First-principles data

Q: What does B3LYP give for In3GaP2As2 (space group R3m) (remark: doubtful: the k-mesh, or the interpolation on it, may be too coarse)?
A: The computed largest spacing between adjacent energy levels near the Fermi level is 0.623 eV and the computed electronic gap between occupied and empty levels is 0.623 eV.

Task: estimate the MACE-MPA-0 (machine-learned potential) result for Hg2SeS (space group Cm).
Answer: volume per atom 29.1 Å³ per atom

Q: What does r²SCAN+SOC give for the neutral bismuth self-interstitial (Biᵢ) in Bi₅S₈ (space group F-43m) (supercell of 26 atoms)?
A: The density of states N(E) averaged over approximately EF ± 0.4 eV is 0.119 states/eV per atom.

Task: estimate the MACE-MPA-0 (machine-learned potential) result for NiAl₅ (space group P-3m1).
Answer: G_VRH 32.17 GPa, polycrystalline Young's modulus (Hill) 86.34 GPa, stiffness matrix element C11 128.0 GPa, stiffness matrix element C12 71.83 GPa, stiffness matrix element C13 68.05 GPa and stiffness matrix element C33 147.2 GPa

Task: estimate the r2SCAN result for a neutral indium vacancy (VIn) (site 1 of 2) in In₂S₃ (space group Fddd) (supercell of 40 atoms).
Answer: mean outward displacement of first-shell atoms from the defect site -0.061 angstrom and maximum displacement of a host atom from its unrelaxed position 0.268 angstrom

Q: What does PBEsol give for Hf₂TlC(10-10) (space group P6₃/mmc) (8.6 Å slab)?
A: The work function is 3.71 eV.

Task: estimate the HISS result for a neutral As-on-Sb antisite in Hf4Sb2AsP (space group P-3m1) (32-atom cell) (remark: doubtful).
Answer: density of states N(E) averaged over approximately EF ± 0.4 eV 0.197 states/eV per atom

Task: estimate the N12-SX result for YAgSSe(001) (space group P2₁) (13.0 Å slab) (remark: doubtful: it includes the strain energy of another functional's geometry).
Answer: surface formation energy 0.45 J m-2

Q: What does HSE06 give for a neutral lanthanum vacancy (VLa) in LaZnSi (space group P6₃/mmc) (supercell of 24 atoms)?
A: The density of states N(E) averaged over approximately EF ± 0.4 eV is 0.436 states/eV per atom.

Task: estimate the HSE06 result for Ba₂Ag₆In (space group P-3m1) (remark: doubtful: it includes the strain energy of another functional's geometry).
Answer: enthalpy of formation -0.20 eV/atom

Task: estimate the r2SCAN result for a neutral vanadium-on-germanium antisite defect in Ti₂VSi₂Ge (space group Cmmm) (vs. pure elements, 36 atoms/cell).
Answer: formation energy E_f 0.52 eV

Q: What does PBEsol give for Ru5Rh3Pt2 (space group P3m1)?
A: The stiffness matrix element C33 is 539.2 GPa, the stiffness matrix element C44 is 88.67 GPa and the Poisson's ratio νH in the Hill approximation is 0.318.

Q: What does r2SCAN give for substitutional cadmium on the ruthenium site (CdRu) in rutile RuO₂ (dopant: Cd, 25%) (remark: doubtful: the average over energy may be far from the value at the Fermi level itself, and can even change the other way)?
A: The density of states N(E) averaged over approximately EF ± 0.4 eV is 0.582 states/eV per atom.

Q: What does r2SCAN give for Ti6CuAlGa (space group P-6)?
A: The enthalpy of formation is -0.26 eV/atom.

Task: estimate the SevenNet-l3i5 (machine-learned potential) result for a neutral phosphorus vacancy (VP) in La₆RhP₂S₃ (space group C2/m) (vs. pure elements, 36 atoms/cell).
Answer: formation energy E_f 3.48 eV

Task: estimate the HSEsol result for substitutional lithium on the iridium site (LiIr) in rutile-type IrO₂ (site fraction 1/8).
Answer: density of states N(E) averaged over approximately EF ± 0.4 eV 0.277 states/eV per atom

Q: What does PBEsol give for Ba₂AgSbO₆ (space group I4/m)?
A: The stiffness matrix element C44 is 21.51 GPa, the Poisson's ratio νH in the Hill approximation is 0.344, the longitudinal wave speed cL in a polycrystal is 4.842 km/s, the isotropic aggregate VS is 2.360 km/s and the θD^el is 324.5 K.

Task: estimate the r2SCAN result for a neutral molybdenum vacancy (VMo) (site 3 of 4) in MoO₃ (space group P1) (Mo-rich limit, 32-atom supercell) (remark: doubtful: it includes the strain energy of another functional's geometry).
Answer: formation energy E_f 12.44 eV

Task: estimate the MACE-MPA-0 (machine-learned potential) result for Ta₅Mo₃(110) (space group P4/mmm) (4.5 Å slab).
Answer: surface formation energy 2.48 J m-2

Task: estimate the PET-OMat-S (machine-learned potential) result for KRuS₃ (space group R-3m).
Answer: B0 24 GPa

Q: What does HSE06 give for Nb2VO6 (space group C2/m)?
A: The total magnetic moment per atom is 0.33 μB/atom.

Q: What does r2SCAN give for Ni₅In(100) (space group Cmmm) (3.6 Å slab)?
A: The computed energy gap is 0.00 eV.

Task: estimate the optB88-vdW result for ordered Sn₀.₅Si₀.₄Ge₀.₁ (space group Cm) (remark: doubtful: it includes the strain energy of another functional's geometry).
Answer: enthalpy of formation 0.15 eV/atom

Task: estimate the r2SCAN result for Hf₂InC (space group R3m).
Answer: density of states N(E) averaged over approximately EF ± 0.2 eV 0.228 states/eV per atom and average band velocity magnitude at EF 6.624 10⁵ m/s

Task: estimate the LDA result for a neutral magnesium-on-strontium antisite defect (MgSr) in SrMg₄Zn (space group Pmma) (supercell of 48 atoms).
Answer: density of states N(E) averaged over approximately EF ± 0.4 eV 0.489 states/eV per atom

Q: What does HSE06 give for the (10-11) surface of SrAs2O6 (space group P63/mcm) (3.9 Å film)?
A: The surface formation energy is 0.61 J m-2.

Task: estimate the PET-MAD-S 1.6+D3(BJ) (machine-learned potential) result for the (11-20) surface of Y2CF2 (space group P-3m1) (10.9 Å film).
Answer: surface formation energy 1.73 J m-2

Q: What does MACE-MPA-0 (machine-learned potential) give for Y₈SnSb₃Te₄ (space group R-3m)?
A: The enthalpy of formation is -1.26 eV/atom.

Q: What does HSE06 give for a neutral gallium-on-copper antisite defect (GaCu) in YCu₄Ga₈ (space group C2/m) (vs. pure elements, 26 atoms/cell) (remark: doubtful: it includes the strain energy of another functional's geometry)?
A: The formation energy E_f is 1.28 eV.

Q: What does PBEsol give for substitutional tin on the antimony site (SnSb) in AuSb (space group R-3m) (site fraction 1/14)?
A: The density of states N(E) averaged over approximately EF ± 0.4 eV is 0.426 states/eV per atom.

Q: What does HSE06 give for PtAu₂ (space group I4/mmm)?
A: The density of states N(E) averaged over approximately EF ± 0.4 eV is 0.321 states/eV per atom.

Q: What does HSE06 give for ordered BaCd₀.₅Zn₀.₅OS(11-20) (space group P3m1) (4.1 Å slab)?
A: The electron affinity χ is 1.53 eV.